AgCd2AlO4 (I-42m), (100) surface, 12.6 Å film
functional: SG4
ionization potential (IP): 6.30 eV

zinc hafnium nitride (ZnHfN$_2$) (No. 156), (11$\bar{2}$0) facet, 4.8 Å thick
functional: DFT-PBEsol
ionization potential (IP): 4.32 eV

beryllium mercury telluride (BeHg$_2$Te$_3$) (No. 36), (100) facet, 13.1 Å thick
functional: DFT-HSE06
ionization potential (IP): 5.42 eV

Rb5Cl4I (C2/m), (100) surface, 6.8 Å film
functional: vdW-DF2
ionization potential (IP): 5.21 eV

zirconium titanium tin selenide (Zr$_2$TiSn$_2$Se$_{10}$) (No. 12), free-standing 2D crystal, N = 2 layers
functional: r2SCAN+D3(BJ)
ionization potential (IP): 6.02 eV

ordered Na$_{0.8}$Li$_{0.2}$I (No. 71), (001) facet, 11.2 Å thick
functional: DFT-HSE06
ionization potential (IP): 6.26 eV

Hf$_3$S$_2$Se$_3$Te (No. 8), free-standing 2D crystal, N = 2 layers
functional: r2SCAN+SOC
ionization potential (IP): 5.19 eV

francium rubidium bromide (Fr$_4$RbBr$_5$) (No. 71), (010) facet, 7.3 Å thick
functional: DFT-r2SCAN
ionization potential (IP): 5.82 eV